Computed values

HSE06 run on SiO2/Si(001) (model 2), Si atom (bonded to 1 O at 1.68 Å and 3 Si at 2.36 to 2.39 Å; 1.7 Å from the defect's centre; 2.5 Å into the Si from the interface) at a regular Si-Si bond with added 2 H (charge 0; 1.3 Å into the Si from the interface) in a stack (remark: one small model of the interface; atoms move off their sites; the named bond stays whole, and another breaks) finished: intrinsic-atomic-orbital (IAO) charge of Si (ground state) = 0.46 e
HSE06 run on model of the nitrided SiO2–4H-SiC(11-20) interface, Si atom (bonded to 1 N at 1.78 Å and 3 C at 1.87 to 1.91 Å; 2.2 Å into the 4H-SiC from the interface) in a stack (remark: one small model of the interface) finished: intrinsic-atomic-orbital (IAO) charge of Si (ground state) = 1.17 e